Calculated properties

r2SCAN run on reduced-density amorphous InGaZnO4 (ρ = 4.75 g cm⁻³), O vacancy (charge +1; the missing O was bonded to 1 In, 2 Ga and 1 Zn; nearest metals Ga at 1.9 Å, Ga at 2.1 Å, In at 2.3 Å, Zn at 2.5 Å and Ga at 2.9 Å) (remark: not checked against measurements; a learned potential made the glass; this form is never the stable one in HSE06) finished: standard deviation of the whole ESR pattern from In, Ga and H hyperfine splittings = 98.5 mT, standard deviation of the whole ESR pattern from In, Ga and H hyperfine splittings (without the nucleus that adds most) = 34.0 mT, participation ratio of the spin (as a share of a cell of about 170 atoms) = 0.039
LC-ωPBE-D3(BJ)/SMD//B3LYP-D4 run on aqueous reaction of water with the SnO2 model cluster Sn(OH)3-OSn(OH)3 that breaks the Sn–O bond, neat H₂O, hydrolytic route, 2 added explicit H₂O (remark: this method missed its lab check; rough, as its top isn't a saddle; the metal has fewer neighbors than in many solids, so may react far more easily than its film; the metal may hold too few waters; ωB97M-V's barriers on metals are below measured ones; forms with a further bridge, which can be much lower, were left out) finished: Gibbs energy barrier at 25 °C (largest rise from the reactants or any minimum reached first) = 40.8 kJ/mol, log10 of the Eyring rate per bond in s⁻¹ (25 °C, in pure water) = 5.6
r²SCAN+rVV10 run on uncovered (110) face of tungsten, C atom (in C3H9Si; bonded to 3 H and Si, and to W of the surface; one of 2 alike) of the adsorbed product of the step SiMe3(NMe2) → SiMe3* + NMe2*, areal coverage of 0.88 per square nanometer (remark: the product may have lower forms) finished: shortest bond length C-H = 1.09 Å, longest bond length C-H = 1.13 Å, bond length C-Si = 1.92 Å, bond length C-W (to the surface) = 2.64 Å, height above the adsorbate-free surface's top heavy atom = 2.7 Å
PBEsol ΔSCF on r²SCAN geometries run on monoclinic HfO2 [#14], complex of a S substitutional on O and a H interstitial (S_O–H_i), charge -1, on the O site with 3 Hf at 2.04 to 2.14 Å, atom: O with 3 Hf at 2.01 to 2.32 Å, 2.7 Å from the defect (remark: such values missed their lab check) finished: core-level O 1s binding-energy shift (relative to the same site in the perfect crystal) = -0.58 eV, core-level O 1s binding-energy shift (relative to the mean over O's sites in the perfect crystal) = -0.82 eV
CCSD(T)//PBE0-D3(BJ) run on gas-phase reaction Al(C2H5)2(CH3) → Al(C2H5)(CH2)(CH3) + CH3 (remark: not checked against measurements) finished: reaction enthalpy at 298 K = 336.0 kJ/mol
CCSD(T)//ωB97X-D3(BJ) run on SiHCl3 + AlCl3 → SiCl4 + AlHCl2 (gas-phase ligand exchange) (remark: not checked against measurements) finished: activation enthalpy at 298 K (from separated reactants, singlet path) = 90.9 kJ/mol
harmonic transition-state theory on rev-vdW-DF2 run on the reaction RuOF4* + AlH2* → RuOF3* + AlH2F* on Ru(0001) (remark: this method missed its lab check on barriers; further bonds break past the saddle) finished: log10 of the backward rate constant in s⁻¹ (300 °C, per site at unit coverages) = -7.2
B3LYP-D4/C-PCM run on third transition state of the Y-O cleavage reaction in the aqueous etching of Y2O3 by H3PO4 (modeled with the Y(OH)F(H2O)-OY(OH)2(H2O) cluster), 3 further explicit waters, etchant at 1 mol/L, a path on which the metal first binds the new group; at this point: H transfer finished: Y-O distance (bond to the leaving group) = 2.487 Å, magnitude of the imaginary frequency = 855 cm-1